DFT results

| Formula | Space group | System | Method | Remark | Result |
|---|---|---|---|---|---|
| YCuSn | P4/nmm | - | r2SCAN | - | density of electronic states g(E) within roughly 0.2 eV on either side of the Fermi level 0.288 states/eV per atom; isotropically averaged Drude plasma energy 3.086 eV; ab-plane unscreened plasma frequency 3.358 eV; Drude plasma frequency for light polarized along c 2.452 eV; orientation-averaged ρλ product 28.97 10⁻¹⁶ Ω m²; resistivity–mean free path product in the basal plane 25.54 10⁻¹⁶ Ω m² |
| CoAuBi<sub>3</sub> | P2<sub>1</sub>/m, #11 | - | optB88-vdW | - | density of electronic states g(E) within roughly 0.2 eV on either side of the Fermi level 0.604 states/eV per atom |
| CsCl-type RuSi | Pm-3m, #221 | - | MS2 | - | density of electronic states g(E) within roughly 0.2 eV on either side of the Fermi level 0.116 states/eV per atom |
| YZrN<sub>2</sub> | R-3m, #166 | - | rev-vdW-DF2 | - | density of electronic states g(E) within roughly 0.2 eV on either side of the Fermi level 0.236 states/eV per atom; Fermi velocity averaged over the Fermi surface 8.300 10⁵ m/s |
| ScHfCu<sub>4</sub> | P4/mmm, #123 | on the lattice of ScHfAu4 | r²SCAN+SOC | - | density of electronic states g(E) within roughly 0.2 eV on either side of the Fermi level 0.374 states/eV per atom |
| Hf2Sn | I4/mcm | on the lattice of Hf2Ge | HSE12+SOC | - | density of electronic states g(E) within roughly 0.2 eV on either side of the Fermi level 0.251 states/eV per atom |
| Nb<sub>3</sub>Te<sub>2</sub> | I4/mmm, #139 | +2% biaxial strain in the (001) plane, other dimensions held | rVV10 | - | density of electronic states g(E) within roughly 0.2 eV on either side of the Fermi level 0.589 states/eV per atom; mean in-plane stress (negative in compression) 4.628 GPa |
| Si<sub>3</sub>C | C2/m, #12 | +0.75% biaxial strain in the (001) plane | r2SCAN | - | density of electronic states g(E) within roughly 0.2 eV on either side of the Fermi level 0.183 states/eV per atom |
| Sn2Te3 | P-3m1 | - | rVV10 | - | density of electronic states g(E) within roughly 0.2 eV on either side of the Fermi level 0.465 states/eV per atom |
| YNiIn | P-62m, #189 | - | PBEsol | - | density of electronic states g(E) within roughly 0.2 eV on either side of the Fermi level 0.800 states/eV per atom |
| TiWCoCu | Pmmm | - | OFR2 | - | density of electronic states g(E) within roughly 0.2 eV on either side of the Fermi level 0.875 states/eV per atom; Fermi velocity averaged over the Fermi surface 3.779 10⁵ m/s |
| Zr<sub>4</sub>NiGa | I422, #97 | - | r2SCAN | - | density of electronic states g(E) within roughly 0.2 eV on either side of the Fermi level 1.056 states/eV per atom; isotropically averaged Drude plasma energy 2.653 eV; ab-plane unscreened plasma frequency 2.317 eV; Drude plasma frequency for light polarized along c 3.221 eV; orientation-averaged ρλ product 17.69 10⁻¹⁶ Ω m²; resistivity–mean free path product in the basal plane 21.17 10⁻¹⁶ Ω m² |
| D019 TiAl<sub>3</sub> | - | - | LDA | - | density of electronic states g(E) within roughly 0.2 eV on either side of the Fermi level 0.600 states/eV per atom; total energy with respect to the I4/mmm structure 79.25 meV per atom |
| Mn2CoGa | P4mm | on the lattice of Mn2CoAl | PBEsol | doubtful | density of electronic states g(E) within roughly 0.2 eV on either side of the Fermi level 0.467 states/eV per atom; Fermi velocity averaged over the Fermi surface 1.938 10⁵ m/s; DOS spin polarization near E<sub>F</sub> 73.61 %; maximum spin magnetic moment on a single atom 2.230 μB |
| HfScCu | P4/nmm | - | vdW-DF2 | - | density of electronic states g(E) within roughly 0.2 eV on either side of the Fermi level 1.310 states/eV per atom |
| LiMgIrSn | F-43m | - | HISS | - | density of electronic states g(E) within roughly 0.2 eV on either side of the Fermi level 0.322 states/eV per atom; Fermi velocity averaged over the Fermi surface 9.843 10⁵ m/s; Voigt–Reuss–Hill shear modulus 54.23 GPa; Hill Young's modulus E<sub>H</sub> 141.1 GPa; single-crystal elastic constant C11 153.1 GPa; single-crystal elastic constant C12 100.3 GPa |